r2SCAN gives Y<sub>4</sub>PtAl (F-43m, #216) a reflectance (450 nm) of 57 %, a reflectance (550 nm) of 56 %, a reflectance (633 nm) of 51 % and a reflectance (650 nm) of 50 %. r2SCAN gives Ti<sub>8</sub>Mo<sub>2</sub>Os (C2/m, #12) a reflectance (450 nm) of 53 %, a reflectance (550 nm) of 52 %, a reflectance (633 nm) of 53 % and a reflectance (650 nm) of 53 %.